DFT results

With GLLB-SC, we obtain for GaAs (-0.8% isotropic strain within the (001) plane) a harmonic mean of the directional hole effective masses of 0.076 m0. In the lab, unstrained GaAs (F-43m) shows a hole mass of 0.5 m_e (298 K).